Simulation summary

Formula & System & Functional & Net spin on the atom (in its Voronoi cell) [electrons] \\
\hline
diamond cubic elemental silicon & Au–H defect pair ($\mathrm{Au_{Si}}$–$\mathrm{H_{i}}$), charge -1, spin 1/2, about C1 symmetry, nucleus: Si with 4 Si at 2.36 to 2.37 Å, 7.72 Å from the atom with the most spin & r2SCAN on HSE06 geometries & 0.033 \\